Simulation summary

According to HSE06, monoclinic Sc2MgSe2Te2 [C2] (on the lattice of MgAl2Se2Te2) has an average nearest-neighbor distance of 2.591 Å and an average distance from the Sc site to its 4 nearest neighbors of 2.636 Å.

At the HSE06 level, SrLi6Zn4 [P-6m2] shows a computed band gap of 0.0 eV.

At the rev-vdW-DF2 level, cubic SrGeH6 [Fm-3m] (remark: doubtful) shows a hole conductivity effective mass (directional harmonic mean) of 0.895 m_e.

According to PBEsol, monoclinic Mg2Be4SeTe5 [Cm] (remark: doubtful) has a hole conductivity effective mass (directional harmonic mean) of 0.380 m_e.

At the PBEsol level, cubic manganese carbide Mn23C6 [Fm-3m] (at 3 GPa) (remark: doubtful) shows a computed band gap of 0.0 eV.

According to HSE06, rhombohedral SnFeBiSrO6 [R3] (on the lattice of SrBiFeTiO6) has an average nearest-neighbor distance of 2.075 Å and an average distance from the Sn site to its 6 nearest neighbors of 2.038 Å.

According to M06-SX, triclinic MoW2Se3STe2 [P1] (Cm order with 42% unlike pairs) has a computed band gap of 1.5 eV.

At the r2SCAN+D4 level, tetragonal copper uranium oxide Cu4UO5 [I4/m] shows an atomic volume of 12 Å³/atom.

According to HSEsol, cubic cobalt aluminum silicide Co2AlSi [Fm-3m] (spins alternating (001) planes) has a N(E) within ~0.4 eV of EF of 0.177 states/eV per atom, a max. atomic spin moment ms of 1.013 Bohr magnetons and an energy difference ΔE relative to the calculation started from ferromagnetic (FM) order of 62.59 meV per Co atom.

According to HISS, Mn2Fe3Pt2Pd [Pmm2] (remark: not the ground state) has an atomic volume of 15 Å³/atom.

At the GW (G₀W₀@r2SCAN) level, tetragonal Al8As7Sb [I-42m] shows a computed band gap of 2.0 eV.

At the HSE06 level, hexagonal lanthanum copper lead sulfide La3CuPbS7 [P63] shows an atomic volume of 24 Å³/atom.

At the BLYP level, orthorhombic In4Bi intermetallic [Cmce] (remark: doubtful: it includes the strain energy of another functional's geometry) shows a relative energy E_rel (reference: C2/m structure) of -56.70 meV per atom.

According to HSEsol, tetragonal Nb9AsO25 [P4/n] has a computed minimum direct band gap of 3.821 eV.

At the LDA level, cubic KSbN2 [Fd-3m] shows a formation energy of 0.3 eV atom⁻¹.

According to Stillinger-Weber (force field), HgZnSe2 [Cm] (-0.75% uniaxial strain along [11-20]) has a strain energy Es of 0.330 meV per atom and a σ (uniaxial, tension positive) of -0.540 GPa.